compound, case, method, remark, initial-state O 1s binding-energy shift (relative to its element's mean in the defect-free film) [eV], initial-state O 1s binding-energy shift (relative to the same atom without the defect) [eV]
a-InGaZnO₄, "O atom (bonded to 2 In, 1 Ga and 1 Zn; 3.44 Å from the defect) at an O vacancy holding one H (charge +1; as H on metal; the missing O was bonded to 2 Ga and 1 Zn; nearest metals Ga at 1.9 Å, Zn at 2.4 Å, Ga at 2.9 Å, Ga at 3.0 Å and In at 3.5 Å)", r2SCAN, "not checked against measurements; a learned potential made the glass; without the cell's charged background, about 0.2 eV higher per unit of positive charge; with the core hole its sign may differ", 0.12, -0.12